Simulation summary

Calculations on a neutral Ir vacancy (14-fold site) in Al8 Ir4 V3 (space group Pm-3m) (30-atom simulation cell) with PBEsol+DMFT yield a largest screened d-shell local moment in the paramagnetic phase of 1.098 μB and a highest instantaneous on-site magnetic moment of the d electrons of 2.235 μB.
Calculations on neutral H at an interstitial site in Co2 Fe1 N1 Pt1 (space group P4/mmm) (30-atom simulation cell) with PBEsol+DMFT yield a largest screened d-shell local moment in the paramagnetic phase of 2.474 μB and a highest instantaneous on-site magnetic moment of the d electrons of 2.746 μB.
With PBEsol+DMFT, we obtain for Pb substituting for V in VSi2 (space group P3212) (1 in 9) a largest screened d-shell local moment in the paramagnetic phase of 0.248 μB and a highest instantaneous on-site magnetic moment of the d electrons of 1.860 μB.
Calculations on Co4Sb4TeS3 (space group P1) with PBEsol+DMFT yield a largest screened d-shell local moment in the paramagnetic phase of 0.096 μB, a highest instantaneous on-site magnetic moment of the d electrons of 1.361 μB and an effective mass enhancement of 1.234.
Calculations on Co1 Fe3 Pd4 (space group I4/mmm) with PBEsol+DMFT yield a largest screened d-shell local moment in the paramagnetic phase of 2.791 μB and a highest instantaneous on-site magnetic moment of the d electrons of 2.932 μB.
With PBEsol+DMFT, we obtain for a (110)-oriented surface of As1 Mn1 Mo1 (space group F-43m) (9.9 Å thick film) a largest screened d-shell local moment in the paramagnetic phase of 2.786 μB and a highest instantaneous on-site magnetic moment of the d electrons of 3.227 μB.
Calculations on Al1 C1 Mo1 Nb1 (space group P6₃mc) with PBEsol+DMFT yield a largest screened d-shell local moment in the paramagnetic phase of 0.079 μB and a highest instantaneous on-site magnetic moment of the d electrons of 1.745 μB.
Calculations on a neutral Ta vacancy (next to 12 Co, 2 Nb and 2 Ta) in TiTa2NbCo8 (space group Pmm2) (24-atom cell) with PBEsol+DMFT yield a largest screened d-shell local moment in the paramagnetic phase of 0.338 μB and a highest instantaneous on-site magnetic moment of the d electrons of 1.767 μB.